[r²SCAN+rVV10] pristine GaAs (110) facet, Cl atom (in ClH2Si; bonded to Si) of reacted SiH2Cl2 (split into ClH2Si (on As) and Cl (on Ga)), coverage 0.74 × 10¹⁴ cm⁻² (remark: other products may be lower): Cl–Si bond length = 2.08 Å, z − z(top heavy atom of the adsorbate-free surface) = 1.6 Å
[DFT-r2SCAN] Sb at the Σ9 symmetric tilt grain boundary with [11̄0] tilt axis and (221) habit plane in fcc Cu, substitutional at a Cu site 2.2 Å from the GB plane, one solute per 0.77 nm² (remark: this method missed its lab check): segregation energy ΔE_seg from a bulk Cu substitutional site (negative if bound) = -0.25 eV
[PBEsol on r²SCAN geometries] excess Zr atom in non-crystalline W₂N, largest interstitial voids as initial sites, relaxed, arithmetic mean over sites (remark: not checked against measurements; a learned potential made the glass): E_sol (ref. bulk Zr) = -1.70 eV
[DFT-r2SCAN] amorphous InGaZnO4, O atom (neighbours Ga at 1.84 Å (which has 4 O), Zn at 1.86 Å (4 O), In at 2.21 Å (6 O); 2.34 Å from the defect) at an O vacancy holding one H (charge +1; as H on metal; the missing O was bonded to 1 In and 2 Ga; nearest metals Ga at 1.9 Å, Ga at 2.1 Å, In at 2.3 Å, Zn at 2.8 Å and Zn at 3.1 Å) (remark: such values missed their lab check; a learned potential made the glass; includes a lasting rearrangement of the glass): electric quadrupole coupling constant C_Q of the O-17 nucleus = 4.69 MHz, η_Q = 0.18
[DFT-PBEsol] single Ir adatom on Cl-terminated Si(111) (one Cl per surface Si atom) (remark: the same calculation in r2SCAN+rVV10 missed its lab check on metal adatoms; it lies within the top layers, so is no ordinary adatom): adatom binding energy relative to the free atom (negative = bound) = -6.843 eV
[BEEF-vdW on rev-vdW-DF2 geometries] silanol-terminated alpha-quartz SiO₂(0001) (9.7 OH nm⁻², all geminal), ordered monolayer of the aminosilane C6H17NSi (O-H* + R-SiMe2(NMe2) → O-SiMe2R* + HNMe2, R = ethyl) (remark: this kind of calculation missed its lab check): most favourable monolayer density in terms of energy per molecule (of 1.95, 2.44 and 3.25) = 1.95 molecules/nm²
[HSE06 on r²SCAN geometries] amorphous oxide of In and Zn in the atomic ratio 1:3, Zn atom (with a share of the trapped electrons; neighbours O at 1.98, 2.06 and 2.07 Å; nearest metal Zn at 2.61 Å; 1.7 Å from the defect) at an O vacancy (charge 0; the missing O was bonded to 1 In and 3 Zn; nearest metals Zn at 1.7 Å, Zn at 1.8 Å, In at 2.0 Å, Zn at 2.4 Å and In at 3.3 Å) (remark: such values missed their lab check; a learned potential made the glass): QCC C_Q for Zn-67 = 11.3 MHz, η_Q = 0.70
[DFT-PBEsol] Ga-doped tetragonal (P42/nmc) Hf₀.₅Zr₀.₅O₂ with Ga on 12.5% of cation sites and compensating vacancies on 3.12% of O sites, epitaxial constraint: polar phase (001), biaxial strain 0%, orientation of lowest energy for this phase, 1 SQS, Hf₁₄Zr₁₄Ga₄O₆₂ (remark: not checked against measurements; the tetragonal cell is distorted, and is tetragonal only on average): mean electronic dielectric constant = 5.17
[RPBE] Ni (nickel) in Fm3̄m, #225, chlorine interstitial defect, ferromagnetic, lowest-energy site, Cl coordinated by 6 Ni, referenced to HCl with H₂ released (remark: not checked against measurements): solution energy without ZPE correction = 5.60 eV, ZPE-corrected solution energy = 5.62 eV
[binary-encounter-Bethe (BEB) theory on Hartree-Fock orbitals with an ωB97M-V threshold] gaseous MoBr2(CO)3, name: dibromotricarbonylmolybdenum (remark: not checked against measurements; Hartree-Fock's electronic state may differ from DFT's; a ground state's spin is unsure): peak total electron-impact ionisation cross-section = 19.2 Å², incident electron energy at maximum ionization cross section = 78 eV
[rev-vdW-DF2] RuCl₃(ads) → RuCl₂(ads) + Cl(ads) on Al-terminated RuAl(100) (remark: this method missed its lab check; a bond is so stretched that an adsorbate may be little more than its pieces): forward activation barrier from the adsorbed reactant = 0.01 eV
[DFT-r2SCAN] amorphous In-Ga oxide (In:Ga = 1:1), O atom (neighbours Ga at 1.81 Å (which has 4 O), In at 2.06 Å (6 O), In at 2.30 Å (6 O); 2.9 Å from the defect) at an O vacancy (charge 0; the missing O was bonded to 1 In and 2 Ga; nearest metals Ga at 1.6 Å, In at 2.2 Å, Ga at 3.1 Å, Ga at 3.7 Å and In at 3.8 Å) (remark: not checked against measurements; a learned potential made the glass; with the core hole its sign may differ): initial-state O 1s core-level shift (CLS) from the mean O binding energy in the defect-free film = 0.07 eV, initial-state O 1s core-level binding energy shift relative to the same atom in the defect-free structure = 0.35 eV
[r²SCAN+rVV10//rev-vdW-DF2] the reaction cyclo[CH2CH2CH2CH2CH]* → cyclo[CH2CH2CH2CHCH]* + H* on Mo(321) (remark: the same calculation in rev-vdW-DF2 missed its lab check): forward activation barrier from the adsorbed reactant = 0.15 eV
[HSE06 on r²SCAN geometries] amorphous InGaZnO_x (In/Ga/Zn molar ratio 1/1/4), O atom (bonded to 4 Zn; 2.82 Å from the defect) at an O vacancy (charge 0; the missing O was bonded to 1 In, 1 Ga and 2 Zn; nearest metals Ga at 1.6 Å, Zn at 1.7 Å, In at 2.4 Å, Zn at 2.6 Å and Zn at 3.3 Å) (remark: such values missed their lab check; a learned potential made the glass): electric quadrupole coupling constant C_Q of the O-17 nucleus = -2.76 MHz
[r²SCAN+rVV10] anatase TiO2 with 1 V for Ti and 1 N for O in 8 formula units, lowest arrangement found, stress-free, space group Cm, the ideal anatase cell's axes a ≤ b (remark: this method missed its lab check): soft-mode frequency along the a axis = 259 1/cm, soft-mode frequency along the b axis = 173 1/cm, frequency of the c-polarised soft phonon = 295 1/cm, a-axis soft-mode contribution normalized to the a-axis ionic dielectric constant = 0.75, relative contribution of the soft mode to the lattice dielectric constant along b = 0.15, soft-mode fraction of the ionic dielectric tensor component ε_ion,cc = 0.29
[LAK on r²SCAN geometries] amorphous InGaZnO_x (In/Ga/Zn molar ratio 1/3/2), Zn atom (bonded to 4 O at 1.92 to 2.08 Å), no defects, quench #3 (remark: such values missed their lab check; a learned potential made the glass): QCC C_Q for Zn-67 = 17.6 MHz
[ωB97M-V//PBE0-D3(BJ)] gas-phase reaction ZrCl3(iPr-amd) → ZrCl3 + iPr-amd, iPr-amd: N,N'-diisopropylacetamidinato (remark: not checked against measurements): bond dissociation enthalpy, ΔH_298 = 464.7 kJ mol⁻¹, ΔG_r at 298 K and 1 bar = 405 kJ mol⁻¹, ΔG_r at 500 K and 1 bar = 363 kJ mol⁻¹, ΔG_r at 700 K and 1 bar = 321 kJ mol⁻¹
[r²SCAN+rVV10] B-doped layered hexagonal Al₀.₇₅Sc₀.₂₅N (2.08% of cation sites, layers held flat), fully relaxed, single Al₃₅Sc₁₂BN₄₈ SQS: volume per cation = 21.07 Å^3, c-to-a ratio = 1.270
[r²SCAN+rVV10] clean NiSi(010) slab (Miller indices referred to the Pnma cell with b shortest), Zr atom (bonded to 4 Cl, and to 2 Si and 3 Ni of the surface) of intact adsorbed ZrCl4, coverage 0.89 × 10¹⁴ cm⁻² (remark: the thin slab distorts; the surface is metastable, as it has a lower form; a bond of the surface opens): smallest bonded Zr–Cl distance = 2.40 Å, d_max(Zr–Cl) = 2.68 Å, shortest Zr–Si_surf bond distance = 2.80 Å, largest Zr(adsorbate)–Si(surface) bond distance = 3.04 Å, shortest Zr–Ni_surf bond distance = 2.87 Å, largest Zr(adsorbate)–Ni(surface) bond distance = 3.01 Å
[DFT (LDA)] polar orthorhombic (Pca21) ZrO2 with Al on 6.25% of the cation sites and compensating vacancies on 1.56% of the O sites, (111) film at -1% biaxial strain, one quasi-random Zr30Al2O63 cell, single domain, axis 1 the long one and 3 along the polarization as counted from fluorite (remark: not checked against measurements; functionals disagree widely): piezoelectric stress coefficient e33 = -4.06 C/m2
[DFT-HSE06] monoclinic hafnium dioxide, tantalum on the hafnium site, charge -1, spin 1, about C1 symmetry, nucleus: O with 3 Hf at 2.12 to 2.21 Å and 1 Ta at 2.24 Å, 2.24 Å from the atom with the most spin: principal component of A(¹⁷O) with the smallest absolute value = 0.46 MHz, intermediate-magnitude principal value of the ¹⁷O hyperfine tensor = 1.32 MHz, largest-magnitude principal value of the ¹⁷O hyperfine tensor = 4.46 MHz, core-polarization contribution to the ¹⁷O isotropic hyperfine coupling constant = 0.48 MHz
[LAK on r²SCAN geometries] amorphous Ga-Zn oxide (Ga:Zn = 5:1), O atom (bonded to 3 Ga; 2.73 Å from the defect) at an O vacancy holding one H (charge +1; as H on metal; the missing O was bonded to 3 Ga; nearest metals Ga at 1.8 Å, Ga at 2.0 Å, Ga at 2.0 Å, Zn at 3.2 Å and Ga at 3.4 Å) (remark: such values missed their lab check; a learned potential made the glass; includes a lasting rearrangement of the glass): electric quadrupole coupling constant C_Q of the O-17 nucleus = 5.42 MHz
[HSE06//r²SCAN+rVV10] initially bare bixbyite In2O3(111), after adsorbing 0.6 HCl per nm², 1.78 nm² cell: ΔE_vac vs. the unmodified surface (referenced to the potential deep in the slab) = -0.02 eV
[HSE06 on r²SCAN geometries] Ga₂O₃ in the amorphous state, Ga atom (bonded to 6 O; to 5 O without the defect; 3.87 Å from the defect) at an O vacancy holding two H (charge +2; as one H on metal and a hydroxyl; the missing O was bonded to 3 Ga; nearest metals Ga at 1.8 Å, Ga at 1.9 Å, Ga at 2.2 Å, Ga at 2.8 Å and Ga at 2.9 Å) (remark: such values missed their lab check; a learned potential made the glass): C_Q(⁷¹Ga) = 23.9 MHz